Simulation summary

| Compound | Space group | System | Functional | Remark | Result |
|---|---|---|---|---|---|
| HfZrO$_{4}$ | Pc, #7 | W$_{\mathrm{Hf}}$–O$_{\mathrm{i}}$, polar orthorhombic phase, Hf and Zr in alternate (001) planes, charge 0, on the O site with 2 Hf at 2.04 to 2.13 Å and 1 Zr at 2.17 Å, atom: O with 1 W at 1.84 Å, 1 O at 2.29 Å and 2 Zr at 2.39 to 2.40 Å, part of the defect | PBEsol ΔSCF on r2SCAN geometries | such values missed their lab check | O 1s core-level binding energy shift relative to the average over O sites in the perfect crystal -0.09 eV |
| amorphous TiO$_{2}$ with 4.1 OH per nm², carrying the product of O-H* + MoCl$_{5}$ → O-MoCl$_{4}$* + HCl | - | reaction MoCl4* + H2 → MoHCl3* + HCl, 1.46 nm² periodic slab model | r2SCAN+rVV10 | not checked against measurements; one patch of a glass that a learned potential made | barrier height measured from the adsorbed state 1.22 eV; transition-state energy referenced to the reactants at infinite separation 1.10 eV; adsorbed-product state energy with respect to the isolated reactants 0.98 eV; overall reaction energy, separated reactants to separated products 1.55 eV; ΔE, separated reactants → separated products, annealed surface 1.15 eV; desorption energy of the gaseous by-product 0.57 eV |
| wurtzite-structure AlN with 83.3% of its cation sites occupied by Ga | - | zero pressure, single Ga$_{40}$Al$_{8}$N$_{48}$ SQS realization, lowest switching path found with all atoms free to move independently, 48 f.u. | DFT (LDA) | not checked against measurements | polarization switching barrier 117.6 meV per formula unit |
| amorphous In-Zn-O with In:Zn = 1:2 | - | O atom (bonded to 1 In and 3 Zn at 1.96 to 2.11 Å), melt-quench model no. 1, without defects | LAK on r2SCAN geometries | such values missed their lab check; a learned potential made the glass | ¹⁷O quadrupolar coupling constant C_Q -1.68 MHz |